Computed values

amorphous Hf83Lu17 oxide | r²SCAN with HSE06's shift (remark: a learned potential made the glass) | calculated Tauc-plot optical bandgap 5.47 eV | n at 633 nm 2.060
non-crystalline Al₀.₅₅Ba₀.₃₅B₀.₁O₁.₃₂₅ | r²SCAN with HSE06's shift (remark: a learned potential made the glass) | calculated Tauc-plot optical bandgap 5.22 eV | n at 633 nm 1.694